DFT results

Within PBEsol at r²SCAN's lattice, interstitial Li in wurtzite GaN [P63mc] (charge +1, C3v symmetry, local vibrational mode: the 2nd highest of 2, in a phonon gap) (remark: its lab check passed, but had no case like this) is found to have an ω_harm of 481 1/cm.

Ag on Si's site in diamond cubic Si [Fd-3m] (charge +1, spin 1, about Cs symmetry, nucleus: Si with 3 Si at 2.33 to 2.35 Å and 1 Ag at 2.49 Å, with the most spin) was studied in r²SCAN on HSE06 geometries (remark: the ground state is unsure; the isotropic part lacks core polarization), where its isotropic ²⁹Si hyperfine parameter A_iso equals -54.2 MHz and its silicon-29 dipolar hyperfine coupling constant (A∥ − A_iso)/2 equals -18.4 MHz.

Within r²SCAN+rVV10 + transition-state theory with a kT/h prefactor, a regular Si-O bond near the interface of SiO2 on 4H-SiC(11-20) (0.2 Å into the 4H-SiC from interface 1, total charge 0, reaction: Si-O + H2 → Si-H + H-O) (remark: one path at one site in one model; not checked against measurements) is found to have a base-10 logarithm of the zero-point-corrected forward rate in s⁻¹ at 125 °C of -30.9, a base-10 logarithm of the zero-point-corrected forward rate in s⁻¹ at 400 °C of -12.7, a log10 of the ZPE-corrected reverse rate constant in s⁻¹ at 125 °C of -5.5 and a log10 of the ZPE-corrected reverse rate constant in s⁻¹ at 400 °C of 2.3.

A nearest-neighbor Ta_Hf–V_O pair in ordered Hf0.5Zr0.5O2 [Pc, No. 7] (polar orthorhombic phase, Hf and Zr in alternate (001) planes, charge -2, spin 1/2, on the O site with 1 Hf and 2 Zr at a mean 2.11 Å, about C1 symmetry, nucleus: Zr with 6 O at 2.03 to 2.31 Å, 3.06 Å from the atom with the most spin) was studied in hybrid DFT (HSE06) (remark: hardly checked against measurements for such a metal; the isotropic part lacks core polarization), where its axial hyperfine parameter b of ⁹¹Zr (defined by A∥ = a + 2b) equals -6.32 MHz.

The reaction H(surface) + HF(g) → F(surface) + H2(g) on diamond(111), with one H on each top C atom, after replacing 13.7 H per nm² by F (0.88 nm² cell) was studied in rev-vdW-DF2//r²SCAN+rVV10 (remark: r2SCAN+rVV10 missed its lab check on metals), where its integral reaction energy at this coverage, averaged from zero coverage equals 0.98 eV and its mean differential reaction energy over the coverage step from 9.1 per nm² to this coverage equals 1.32 eV.

Within rev-vdW-DF2, solid Sc(thd)3 (molecular crystal, space group C2/c, 4 formula units per primitive cell, an ordered model of a disordered crystal) (remark: this method missed its lab check on differences between like compounds; melting and decomposition are ignored; this method overstates metal-organics' vapor pressures, on average over tenfold; this functional's sublimation energies depend on the pseudopotentials) is found to have a log10(p_vap/Pa) at 25 °C of -6.5, a log10(p_vap/Pa) at 125 °C of 0.3, a log10(p_vap/Pa) at 175 °C of 2.5, a log10(p_vap/Pa) at 225 °C of 4.3 and a temperature giving 1 Torr saturation vapor pressure over the solid of 439 K.

Within DFT (r2SCAN), Ta-site Si at the (11-21) twin boundary in TaN (WC structure type) (one solute atom per 0.66 nm²) (remark: not checked against measurements) is found to have a ΔE_seg for the lowest-energy segregation site, bulk TaN substitutional reference (negative = attractive) of -2.87 eV.

Within optB88-vdW//rev-vdW-DF2, COOH on Ir(111) + 2.5 Me-amd/nm² precoverage (1.61 nm² cell, Me-amd: N,N'-dimethylacetamidinate) (remark: the same calculation in rev-vdW-DF2 missed its lab check on clean surfaces; the clean surface's cell may differ in width) is found to have an adsorption energy difference from the bare surface (positive if weaker) of -0.03 eV.

A Rh_Ti center in antiferrodistortive SrTiO3 (charge +1, spin 1, about C1 symmetry, nucleus: O with 1 Rh at 1.86 Å, 1 Ti at 2.14 Å and 2 Sr at 2.68 to 2.75 Å, 1.86 Å from the atom with the most spin) was studied in hybrid DFT (HSE06) (remark: some of the distortion may be the host's own), where its isotropic hyperfine parameter a for ¹⁷O equals -11.6 MHz, its ¹⁷O anisotropic HFCC A_aniso (A∥ = A_iso + 2A_aniso) equals 12.9 MHz, its CQ(¹⁷O) equals -3.82 MHz, its asymmetry parameter of the electric-field-gradient (EFG) tensor equals 0.02, its Voronoi spin population of the atom equals 0.308 electrons and its spin-up minus spin-down s occupation in the atom's PAW sphere equals 0.005 electrons.

A nearest-neighbor Hf_Si–V_N pair in beta-Si3N4 (charge -1, on the N site with 3 Si at 1.73 Å) was studied in DFT (r2SCAN) (remark: such values missed their lab check), where its initial-state shift in N 1s core-electron binding energy (ΔCEBE) from its perfect-crystal value, for a single atom 2.4 Å from the defect center equals -1.38 eV, its mean initial-state N 1s binding energy shift of 2 atoms at 2.5 Å from the defect centre, relative to the pristine crystal equals -1.29 eV, its initial-state N 1s ΔBE referenced to the defect-free host (1 atom, distance to defect center 2.8 Å, algebraic minimum over 2 nonequivalent sites at that distance) equals -0.44 eV, its average initial-state N 1s core-level shift (CLS, binding-energy scale) from pristine bulk for 2 atoms in the shell 2.8 Å from the defect center, higher in value of the shell's 2 environments equals 0.10 eV, its mean initial-state N 1s binding energy shift of 2 atoms at 3.2 Å from the defect centre, relative to the pristine crystal equals -0.76 eV and its mean initial-state N 1s binding energy shift of 2 atoms at 3.3 Å from the defect centre, relative to the pristine crystal equals -0.50 eV.

Within RPBE on r²SCAN+rVV10 geometries, one Al atom on free-standing monolayer 1T-ZrS2 with two S vacancies, one in each face and as close as they can be (remark: the same calculation in r2SCAN+rVV10 missed its lab check; the empty opening is metastable) is found to have a ΔE_min (ref. adatom on pristine sheet) of -0.03 eV and a saddle-point energy for permeation through the sheet, relative to an adatom on the pristine sheet of 0.89 eV.

SiH3N(CH3)2 adsorbed on Ru/Si-terminated CsCl-type RuSi(110) precovered with 12.3 O per nm² (0.97 nm² cell) was studied in r²SCAN+rVV10//rev-vdW-DF2 (remark: the same calculation in rev-vdW-DF2 missed its lab check on clean surfaces; the surface itself rearranges; the layer rearranges into a lower form than its reference; an adsorbed state may be short-lived; it may split as it lands; the search may have missed a lower arrangement of the layer; may include a further rebuilding of the surface; it binds differently on the clean surface), where its adsorption energy difference from the bare surface (positive if weaker) equals 1.85 eV.

Within r²SCAN ΔSCF on r²SCAN+rVV10 geometries, a C atom (in C2H6N; bonded to 3 H and N; C-N 1.48 Å; one of 2 alike) of the adsorbed product of the step Hf(NMe2)3* → Hf(NMe2)2* + NMe2* (earlier: Hf(NMe2)4 dissociates at its bond to NMe2) on bare amorphous InGaZnO4 (coverage 0.86 per nm²) (remark: its lab check passed, but had no case like this; one small patch, and a learned potential made the glass; the product may have lower forms) is found to have a C 1s BE (vs. E_vac of the adsorbate-free surface, one-point calibration to experiment) of 291.57 eV.

Within DFT (r2SCAN), a Ga atom (neighbours O at 1.81, 1.83, 1.88 and 2.07 Å; nearest metal Ga at 2.84 Å; 2.88 Å from the defect) at an O vacancy (charge +2; the missing O was bonded to 1 In and 2 Ga; nearest metals In at 2.3 Å, Ga at 2.5 Å, Ga at 2.9 Å, Ga at 3.1 Å and Ga at 3.3 Å) in amorphous indium-gallium oxide (1:5 In:Ga) (remark: not checked against measurements; a learned potential made the glass; includes a lasting rearrangement of the glass; without the cell's charged background, about 0.2 eV higher per unit of positive charge; with the core hole its sign may differ) is found to have a Ga 1s binding energy shift in the initial-state approximation, relative to the Ga mean in the pristine film of 0.92 eV and an initial-state ΔBE(Ga 1s) vs. the same atom without the defect of 0.41 eV.

An O atom (neighbours Ga at 1.92 Å (which has 4 O), Ga at 1.99 Å (5 O), In at 2.29 Å (5 O), In at 2.49 Å (5 O); 2.53 Å from the defect) at an O vacancy (charge +2; the missing O was bonded to 2 In and 2 Ga; nearest metals Ga at 2.1 Å, In at 2.3 Å, Ga at 2.4 Å, In at 2.7 Å and Ga at 3.3 Å) in amorphous phase of In-Ga-Zn-O with 2:3:1 cation stoichiometry was studied in HSE06 ΔSCF on r²SCAN geometries (remark: not checked against measurements; a learned potential made the glass; without the cell's charged background, about 0.2 eV higher per unit of positive charge), where its ΔEB(O 1s) with respect to the pristine-film O average equals 0.74 eV.

HCl/4H-SiC(11-20) at 7.5 HCl nm⁻², from the clean surface (1.07 nm² cell) was studied in HSE06//r²SCAN+rVV10 (remark: r2SCAN+rVV10 missed its lab check on level shifts), where its highest occupied energy level in the top half of the slab with respect to vacuum equals -7.26 eV and its conduction band edge of the slab's upper half on the absolute (vacuum) scale equals -3.28 eV.